r2SCAN+rVV10 gives the 155Gd Mössbauer spectrum of Cs2Gd7SiCl18 [R-3] a mean isomer shift against a source in SmPd3 of 0.58 mm/s.
r²SCAN gives the 155Gd nuclear gamma resonance (NGR) spectrum of PbGd2Si2S8 [Cc] a mean isomer shift against a source in SmPd3 of 0.61 mm/s.